Computed values

a-InGaZnO$_4$ at a low density of 5.53 g/cm³, In atom (bonded to 5 O; to 6 O without the defect; 2.47 Å from the defect) at an O vacancy (charge +2; the missing O was bonded to 2 In and 1 Ga; nearest metals In at 2.5 Å, Ga at 3.0 Å, In at 3.0 Å, Zn at 3.1 Å and In at 3.3 Å) / r2SCAN (remark: such values missed their lab check, which had only other elements; a learned potential made the glass) / indium-115 quadrupolar coupling C_Q 247 MHz / electric field gradient asymmetry parameter 0.23